Simulation summary

At the PBEsol level, trigonal MgHf₂Ni₄Al in P312 shows a volume of 14 Å³ per atom.
According to r²SCAN+rVV10, trigonal Nb₂MoReSe₈ in P3m1 (-3% biaxial strain in the (0001) plane, other dimensions held) has a mean distance to the nearest neighbour of 2.539 Å, a shortest distance from Mo to its first shell of neighbours of 2.524 Å and a longest distance from Mo to its first shell of neighbours of 2.529 Å.
At the SevenNet-0 (machine-learned potential) level, orthorhombic NiPtSn₈ in C222 shows a volume of 24 Å³ per atom.
According to PET-OMAD-S (machine-learned potential), rhombohedral In₄GaAs₄P in R3m has a lowest optical phonon at the zone centre (negative if imaginary) of 31.20 cm⁻¹.